An In atom (neighbours O at 2.05, 2.07, 2.18, 2.19 and 2.32 Å; nearest metal Ga at 3.22 Å; 7.83 Å from the defect) at an O vacancy (charge +1; the missing O was bonded to 1 Ga and 2 Zn; nearest metals Ga at 1.8 Å, Zn at 1.9 Å, Zn at 2.2 Å, Zn at 3.2 Å and Zn at 3.5 Å) in low-density amorphous InGaZnO₄ (5.53 g/cm³) was studied in DFT (r2SCAN) (remark: not checked against measurements; a learned potential made the glass; this method's Ga and In couplings were 30 to 70% too small in two measured radicals; the isotropic part lacks core polarization; this form is never the stable one in HSE06), where its A_iso(¹¹⁵In) equals 177 MHz, its smallest-magnitude principal value of the ¹¹⁵In hyperfine tensor equals 174 MHz, its middle eigenvalue of the In-115 hyperfine matrix (ordered by magnitude) equals 174 MHz and its ¹¹⁵In hyperfine coupling tensor principal component (largest in magnitude) equals 183 MHz.